{"formula": "GaN(0001) with NH2 on three of every four top Ga atoms and NH3 on the fourth, with adsorbed MoF6", "case": "0.95 intact molecules per nm²", "xc": "r2SCAN+rVV10", "remark": "the gap nearly closes, so it's sensitive to the cell and method; the slab has an unscreened polarization field", "deformation energy of the surface [eV]": 0.03, "deformation energy of the adsorbate [eV]": 0.05, "interaction energy of the deformed adsorbate and surface [eV]": -0.56, "nonlocal dispersion term of the adsorption energy [eV]": -0.21}
{"formula": "Si(OEt)4 adsorbed on hydroxylated rutile SnO2(110), with 4.7 terminal OH and 4.7 bridging OH per nm²", "case": "0.78 intact molecules per nm²", "xc": "r2SCAN+rVV10", "deformation energy of the surface [eV]": 0.14, "deformation energy of the adsorbate [eV]": 0.06, "interaction energy of the deformed adsorbate and surface [eV]": -1.13, "nonlocal dispersion term of the adsorption energy [eV]": -0.58}